First-principles data

Pb4SnSe2Te3 (space group Cm), neutral vacant lead site (Va_{Pb}) (site 1 of 4), periodic cell with 30 atoms / r2SCAN meta-GGA / average outward relaxation of the first-neighbor shell around the defect 0.037 Å / maximum atomic displacement in the host lattice 0.434 Å
PdPt3Te5Se3 (space group R3) / DFT-LDA (remark: doubtful: differences from other cells or methods may come from unequal k-meshes, smearings or other settings) / B0 116 GPa
TiIrO4 (space group I41md), (110) surface, 9.3 Å film / HSE06 hybrid DFT / ionization potential (IP) 7.12 eV
NiSi2 (space group Fm-3m), substitutional rhenium impurity at the silicon site (Re_{Si}), 1/32 substitution / r²SCAN-L (remark: doubtful: it includes the strain energy of another functional's geometry) / substitution energy E_sub 0.73 eV